## GaN(1-100)–SiO$_2$ interface structure, O atom (bonded to 1 Si at 1.60 Å and 1 Ga at 1.83 Å with an angle of 126°; 5.1 Å from the defect's centre; 0.9 Å into the amorphous SiO2 from the interface) at an N vacancy (charge -1; 3.4 Å into the GaN from the interface) in a stack
HSE06 ΔSCF results
remark: atoms' shifts narrowly missed their lab check; one small model of the interface
O 1s core-electron binding energy shift (ΔCEBE), zeroed at the interior average of the amorphous SiO$_2$ film without the defect: -1.71 eV

## In-Zn-O in the amorphous phase (In:Zn at. ratio 1:1), O atom (bonded to 3 In and 1 Zn; 3.85 Å from the defect) at an O vacancy (charge +2; the missing O was bonded to 2 In and 2 Zn; nearest metals Zn at 2.1 Å, In at 2.3 Å, Zn at 2.5 Å, In at 3.0 Å and In at 3.6 Å)
HSE06 on r²SCAN geometries results
remark: such values missed their lab check; a learned potential made the glass; includes a lasting rearrangement of the glass
oxygen-17 quadrupolar coupling C_Q: 1.22 MHz

## non-crystalline SiOₓ of composition x = 1.75 (Si$_{40}$O$_{70}$ cell), one triplet O2 molecule, at one cell's bottleneck, in a ring of 7 Si and 6 O atoms, centred 2.34 Å from the nearest atom of the undisturbed glass, closest contact O to O 2.63 Å
PBE0-D3(BJ) on r²SCAN+rVV10 geometries results
remark: not checked against measurements; the glass is a bond-switching model; the search can miss sites where the gas takes an electron or reacts
energy barrier for permeation from the gas phase to the highest saddle point on the most favourable path through the glass: 0.40 eV
E$_{TS}$ − E$_{min}$ for diffusion (TS: highest point of the easiest path through the glass, min: lowest-energy site): 0.60 eV

## dissociation of adsorbed SiH$_2$I$_2$ into adsorbed SiHI$_2$ and adsorbed H on Ni-terminated δ-Ni$_2$Si(100), axes ordered b < a < c, at a CO precoverage of 5.7 nm⁻², A = 1.05 nm²
RPBE//rev-vdW-DF2 results
remark: the layer rearranges into a higher form than its reference, and a lower one may exist; no saddle was found on the path
height of the proposed path's energy maximum above the individually adsorbed products: 0.17 eV
maximum energy along the proposed reaction path, relative to the gas-phase reactant: -0.08 eV
E$_{max}$(covered) − E$_{max}$(clean) along the proposed path, each referenced to the gas: 1.34 eV

## Ga-Zn-O in the amorphous phase (Ga:Zn at. ratio 1:1), O atom (bonded to 1 Ga and 2 Zn; 2.71 Å from the defect) at an O vacancy with one H 2.2 Å away (charge -1; as H on metal; the missing O was bonded to 2 Ga and 2 Zn; the metals nearest to the vacant site are Ga at 1.4 Å, Ga at 1.6 Å, Zn at 2.1 Å, Zn at 2.6 Å and Zn at 2.7 Å)
LAK on r²SCAN geometries results
remark: such values missed their lab check; a learned potential made the glass; metals trap two of the electrons
oxygen-17 quadrupolar coupling C_Q: 4.54 MHz

## β-gallium(III) oxide, pair made of substitutional zinc on the gallium site and a lithium interstitial defect, charge +1, spin 1/2, on the Ga site with 4 O at a mean 1.84 Å, about C1 symmetry, nucleus: Ga with 4 O at 1.82 to 1.88 Å, 3.12 Å from the atom with the most spin
r²SCAN on HSE06 geometries results
remark: the isotropic part lacks core polarization; in a test radical the isotropic part was over 25% off the all-electron value
isotropic hyperfine parameter a(⁶⁹Ga): -37.7 MHz
⁶⁹Ga anisotropic hyperfine parameter b (A∥ = a + 2b): 0.88 MHz

## amorphous-phase Na$_2$Si$_2$O$_5$, reaction Na-O + HF → Na-F + H-O of one molecule with one Na-O bond, at one 2.24 Å bond picked as typical, with the attacked Na bonded to 5 O, and the leaving O to 1 Si and 4 Na at angles of 96°, 99°, 101° and 170° to the bond
rev-vdW-DF2 on r²SCAN+rVV10 geometries results
remark: the same calculation in r2SCAN+rVV10 missed its lab check on reaction energies; a learned potential made the glass; other bonds change too; the search is unsure in glasses with a metal; the molecule falls apart with no barrier; the attacked bond doesn't fully break
energy of reaction from the separated gas molecule and glass, negative when energetically favored: -0.65 eV

## initially bare tetragonal SrTiO3(001), TiO2-ended, after replacing 2.5 O per nm² by 2 F each, removal of one surface atom as SrF2(g), 1.21 nm² cell
r²SCAN+rVV10 results
remark: not checked against measurements; an upper bound
lowest-energy removal cost among the sites examined, any ligands taken off the surface: 5.27 eV